DFT results

4H-SiC, nickel interstitial (Niᵢ), 4H, defect charge +1, N_unpaired = 1, free carriers ignored, 1e20 cm^-3 defects
functional: PBEsol (partly with r²SCAN force constants) + T-matrix and Boltzmann transport
remark: the same calculation in r2SCAN missed its lab check on dopants that give free carriers; the defect's scattering is probably a little low; leaves out scattering by the defect's spin or reorientation; rough, as its electronic state depends on the k-points; sensitive to a small gap between the defect's levels
mean phonon-defect scattering rate at 2 THz (force-constant perturbation only): 0.075 ns⁻¹
mean phonon-defect scattering rate at 3 THz (force-constant perturbation only): 0.42 ns⁻¹
mean phonon-defect scattering rate at 4 THz (force-constant perturbation only): 1.5 ns⁻¹
mean phonon-defect scattering rate at 6 THz (force-constant perturbation only): 12 ns⁻¹
mean phonon-defect scattering rate at 8 THz (force-constant perturbation only): 74 ns⁻¹
mean phonon-defect scattering rate at 12 THz (force-constant perturbation only): 110 ns⁻¹

ZnInGaO₄ [R3m, no. 160], cerium substitutional on zinc (Ce_Zn), ordered host, 1×10²⁰ defects per cm³ in charge state +2, excluding free-carrier scattering
functional: HSE06 (partly with r²SCAN force constants) + T-matrix and Boltzmann transport
remark: the same calculation in r2SCAN missed its lab check on dopants that give free carriers; the defect's scattering is probably a little low; the real, disordered material conducts heat much less well
mean phonon-defect scattering rate at 0.5 THz (force-constant perturbation only): 0.16 ns⁻¹
mean phonon-defect scattering rate at 1 THz (force-constant perturbation only): 2.6 ns⁻¹
mean phonon-defect scattering rate at 1.5 THz (force-constant perturbation only): 23 ns⁻¹
mean phonon-defect scattering rate at 2 THz (force-constant perturbation only): 51 ns⁻¹
mean phonon-defect scattering rate at 3 THz (force-constant perturbation only): 80 ns⁻¹
mean phonon-defect scattering rate at 4 THz (force-constant perturbation only): 44 ns⁻¹

β-Ga2O3 [C2/m], C on O's site, threefold (two tetrahedral Ga neighbors) O site, charge -1, 1 unpaired electron, no free-carrier scattering, 1e20 defects/cm³
functional: PBEsol (partly with r²SCAN force constants) + T-matrix and Boltzmann transport
remark: the same calculation in r2SCAN missed its lab check on dopants that give free carriers; the defect's scattering is probably a little low; leaves out scattering by the defect's spin or reorientation
mean phonon-defect scattering rate at 1.5 THz (force-constant perturbation only): 0.48 ns⁻¹
mean phonon-defect scattering rate at 2 THz (force-constant perturbation only): 2.2 ns⁻¹
mean phonon-defect scattering rate at 3 THz (force-constant perturbation only): 17 ns⁻¹
mean phonon-defect scattering rate at 4 THz (force-constant perturbation only): 39 ns⁻¹
mean phonon-defect scattering rate at 6 THz (force-constant perturbation only): 37 ns⁻¹